1T-hafnium(IV) sulfide in P-3m1, Na_Hf center / HSE (remark: a further charge may be stable) / highest stable charge: 1 e / lowest stable charge: -3 e
HI* dissociation to H* + I* on I-precovered (7.2 nm⁻²) Si-terminated CoSi2(111), 1.12 nm² cell / r2SCAN+rVV10//rev-vdW-DF2 (remark: not checked against measurements) / reaction energy (each species adsorbed separately): -0.49 eV
Cl diffusion along the Σ27 (115)[1-10] symmetric tilt grain boundary in fcc Cu / RPBE (remark: the same calculation in r2SCAN missed its lab check) / activation energy including any defect formation (along [1-10]): 0.89 eV / activation energy including any defect formation (along [55-2]): 1.15 eV / activation energy in the easiest direction minus the bulk's: -0.36 eV / activation energy in the easiest direction minus the bulk's, plus the segregation energy: -0.81 eV
Co(CH2CHCH2)(CO)3 + O2 reaction Co(CH2CHCH2)(CO)3(g) + 9/2 O2(g) → Co(s) + 6 CO2(g) + 5/2 H2(g) / RPBE//rev-vdW-DF2 (remark: this method missed its lab check, putting depositions too far uphill) / electronic reaction energy: -18.76 eV / reaction free energy with each gas at 1 bar (200 °C): -20.40 eV / reaction free energy with each gas at 1 bar (300 °C): -20.68 eV / reaction free energy with each gas at 1 bar (400 °C): -20.97 eV
S at the coincidence-site interface formed by Ru(0001) and WC-structure TaN(0001) with N termination, one solute atom per 1.01 nm², matched at 16:13 surface cells, rotated by 13.9°, TaN strained by 2.2% and 2.2% / r²SCAN (remark: this method missed its lab check; an idealized interface, with no sites tried inside the TaN; the fracture surfaces are metastable) / Rice-Wang change in the work of separation per solute atom (negative if embrittling) (solute on the TaN fracture surface): -1.45 eV / change in the work of separation per area (solute on the TaN fracture surface): -0.23 J/m²
net deposition reaction Ni(CH2CHCH2)2 (g) + 3 Al(CH3)3 (g) -> NiAl (s) + 2 Al(CH2CHCH2)(CH3)2 (g) + 5 CH3 (g) / CCSD(T) with measured sublimation enthalpies and rev-vdW-DF2's formation energy of the solid / reaction enthalpy at 298 K: 6.67 eV
hafnium zirconate in Pc, Ta_Hf-Sc_Hf associate, polar orthorhombic phase, Hf and Zr in alternate (001) planes, charge 0, atom: O with 1 Ta at 2.00 Å, 2 Zr at 2.12 to 2.25 Å and 1 Sc at 2.42 Å, 2.0 Å from the defect / HSE06 ΔSCF on r2SCAN geometries (remark: such values missed their lab check) / core-level O 1s binding-energy shift (relative to the same site in the perfect crystal): 0.14 eV / core-level O 1s binding-energy shift (relative to the mean over O's sites in the perfect crystal): 0.38 eV
hydroxylated (-111) face of monoclinic-phase ZrO2 bearing 4.5 bridging OH groups per square nanometer, surface Zr atom (bonded to 8 O; 1.9 Å below the adsorbate-free surface's top heavy atom) beside intact adsorbed BF3, coverage 0.75 per nm² / HSE06 ΔSCF on r2SCAN+rVV10 geometries (remark: its lab check passed, but had no case like this; a bond of the surface opens; less sure for a transition metal in a compound) / core-level Zr 3d5/2 binding-energy shift (relative to the substrate's own line): 0.25 eV
amorphous Ga-Zn oxide (Ga:Zn = 1:5), Zn atom (with a share of the trapped electrons; neighbours O at 1.91, 1.97 and 2.25 Å; nearest metal Zn at 2.49 Å; 4.9 Å from the defect) at interstitial H (charge -1; as a hydroxyl; nearest metals Zn at 2.5 Å, Zn at 2.5 Å, Zn at 2.8 Å, Zn at 2.9 Å and Ga at 3.0 Å) / HSE06 on r2SCAN geometries (remark: such values missed their lab check; a learned potential made the glass; metals trap two of the electrons, and in HSE06 such forms are almost never as stable as charge +1; includes a lasting rearrangement of the glass) / quadrupole coupling C_Q of ⁶⁷Zn: 33.1 MHz / field-gradient asymmetry η: 0.27
substitution of C3H4N2 for H2O in aqueous [Mn(C3H4N2)(H2O)5]²⁺ to form [Mn(C3H4N2)2(H2O)4]²⁺, ligand, in any protonation state: pyrazole / r2SCAN-D4/SMD//B3LYP-D4 with 12 explicit outer waters (remark: the same calculation in ωB97M-V/SMD missed its lab check; the method's mean absolute error on like measurements is 2.9 log units) / log10 of the binding constant at 25 °C: -0.6
amorphous In-Ga-Zn oxide (In:Ga:Zn = 1:2:1), Zn atom (bonded to 5 O; to 4 O without the defect; 2.63 Å from the defect) at interstitial H (charge +1; as a hydroxyl; nearest metals Ga at 2.4 Å, Ga at 2.4 Å, Zn at 2.6 Å, Zn at 2.7 Å and In at 2.8 Å) / LAK on r2SCAN geometries (remark: such values missed their lab check; a learned potential made the glass) / quadrupole coupling C_Q of ⁶⁷Zn: -35.9 MHz
MgZn3Se4 in P-43m, H_i center, an ordered alloy / HSE (remark: a lower state may be missing; the host's gap may be too narrow) / transition level above valence band (+1/-1): 1.80 eV / transition level below conduction band (+1/-1): 0.84 eV
gas-phase dissociation Y(NH2)(OEt)2 → Y(OEt)2 + NH2 / B2GP-PLYP-D3(BJ)//ωB97X-D3(BJ) (remark: not checked against measurements) / bond dissociation energy at 0 K: 3.97 eV
the reaction RuF5* → RuF4* + F* on Al-terminated RuAl(100) precovered with 14.9 Al per nm², 1.07 nm² cell / optB88-vdW//rev-vdW-DF2 (remark: the same calculation in rev-vdW-DF2 missed its lab check on clean surfaces' barriers; the surface itself rearranges; the layer is metastable; further bonds break past the saddle) / energy of the transition state relative to the gas-phase reactant: -7.68 eV / energy of the transition state less that on the clean surface, both relative to the gas: 0.89 eV
Ti–O bond breaking mediated by two HF in the TiO2 model compound Ti(OH)3-OTi(OH)3 in water, 3 further explicit waters, etchant at 1 mol/L, its parts already together, a path on which the metal first binds the new group / ωB97M-V/SMD//B3LYP-D4 (remark: this method missed its lab check; includes the metal's uptake of water; the metal may hold too few waters; forms with a further bridge, which can be much lower, were left out) / electronic energy of the reactant complex relative to the separated reactants: -102.5 kJ/mol / electronic energy of the first transition state relative to the separated reactants (Ti-F forms): -90.0 kJ/mol / electronic energy of the first intermediate relative to the separated reactants (with the bond whole and a new group other than water on the metal): -150.9 kJ/mol / electronic energy of the second transition state relative to the separated reactants (Ti-F forms): -121.7 kJ/mol / electronic energy of the second intermediate relative to the separated reactants (with the bond whole and a new group other than water on the metal): -177.3 kJ/mol / electronic energy of the third transition state relative to the separated reactants (Ti-O breaks): -143.0 kJ/mol
the transition state for diffusion of C into the Ti(0001) surface, 1.9 C atoms/nm², between its most stable site on the surface and that up to 2.15 Å deep / rev-vdW-DF2 (remark: magnetic, but relaxed without spin) / height of C above the clean surface's top atoms: -0.14 Å / distance from C to the nearest Ti: 1.99 Å / Bader charge of C: -1.81 e
amorphous indium-gallium oxide (3:1 In:Ga), O atom (bonded to 2 In and 1 Ga; 3.23 Å from the defect) at interstitial H (charge -1; as H on metal; nearest metals In at 1.8 Å, In at 1.9 Å, Ga at 2.8 Å, In at 3.1 Å and In at 3.4 Å) / r²SCAN (remark: not checked against measurements; a learned potential made the glass; usually not the lowest form at this charge; without the cell's charged background, about 0.2 eV higher per unit of positive charge; with the core hole its sign may differ) / initial-state O 1s binding-energy shift (relative to its element's mean in the defect-free film): 0.11 eV / initial-state O 1s binding-energy shift (relative to the same atom without the defect): -0.16 eV
short-circuited ZrN(111)/Zn0.67Mg0.33O(0001)/ZrN(111) capacitor with a wurtzite film and N-terminated electrodes, 8 cation planes thick, ordered alloy with zigzag chains of the rarer cation, rock-salt ZrN strained to fit the film, abrupt single-domain model / PBEsol on r2SCAN+rVV10 geometries (remark: not checked against measurements; an electrode reconstructed; a band edge is near the Fermi level in r2SCAN+rVV10, so carriers may spill into the film) / out-of-plane electric field in the film (negative if it opposes the polarization): -3.1 MV/cm
O interstitial at SiO2/4H-SiC interfaces on the two polar faces, 2.0 Å into the amorphous SiO2 from interface 2, the C face, (000-1), of 4H-SiC against SiO2, bonded to 1 O + 1 Si at charge 0, bonded to 2 Si at charge -2 / TASK (remark: one site in one model; its rebonding leaves an atom further out short of a bond; its depth differs with its charge; the same calculation in HSE06 missed its lab check) / transition level above valence band of 4H-SiC (0/-1): 0.23 eV
the reaction Si3H8* + Cl* → SiH3SiH2SiH2* + HCl* on Si-terminated TaSi2(10-12) precovered with 7.9 Cl per nm², 1.53 nm² cell / rev-vdW-DF2 (remark: the layer has a lower arrangement that the search missed; the barrier may be too high, as the path starts above the reactants' lowest state; the surface itself rearranges; the layer rearranges into a higher form than its reference, and a lower one may exist; may include a further rebuilding of the surface) / Si-H distance in the transition state (breaking bond): 1.99 Å / H-Cl distance in the transition state (forming bond): 1.45 Å / magnitude of the transition state's imaginary frequency (rigid slab): 368 cm-1 / net Bader charge on the adsorbate in the transition state: -0.30 e / zero-point correction to the forward barrier: -0.11 eV
monoclinic hafnium(IV) oxide in P21/c, Cu_i-Y_Hf associate, charge 0, atom: O with 1 Cu at 1.96 Å, 2 Hf at 2.11 to 2.12 Å and 1 Y at 2.32 Å, 2.0 Å from the defect / PBEsol ΔSCF on r2SCAN geometries (remark: such values missed their lab check) / core-level O 1s binding-energy shift (relative to the same site in the perfect crystal): 0.16 eV / core-level O 1s binding-energy shift (relative to the mean over O's sites in the perfect crystal): -0.08 eV
gallium monophosphide in F-43m, primary knock-on phosphorus atom, bonded to 4 Ga, 144-atom cell at 0 K, kicked along [0.75 0.4 1], 54° from pointing at a bonded neighbour, on a line that passes 1.3 Å from the P atom 3.6 Å ahead, one trajectory after a recoil of 14.3 eV / r2SCAN molecular dynamics / kinetic energy of the struck atom (at 40.03 fs): 3.25 eV / kinetic energy of the struck atom (at 59.93 fs): 1.87 eV / kinetic energy of the struck atom (at 89.48 fs): 0.59 eV / kinetic energy of the struck atom (at 130.52 fs): 1.12 eV / kinetic energy of the struck atom (at 196.71 fs): 0.28 eV / kinetic energy of the struck atom (at 290.14 fs): 0.30 eV
the reactant complex of the gas-phase ligand exchange NbH2F3 + BH3 → NbH3F2 + BH2F, singlet / ωB97X-D3(BJ) / B-F distance (bond that the reaction forms): 3.06 Å / B-F Mayer bond order (bond that the reaction forms): 0.00
monoclinic gallium sesquioxide, Zr_Ga-Fe_Ga associate, charge +1, spin 5/2, on the Ga site with 6 O at a mean 2.00 Å and the Ga site with 6 O at a mean 2.00 Å, about C1 symmetry, nucleus: O with 2 Ga at 1.84 to 1.95 Å and 1 Fe at 1.92 Å, 1.92 Å from the atom with the most spin / HSE / net p spin on the atom (in its PAW sphere): 0.125 electrons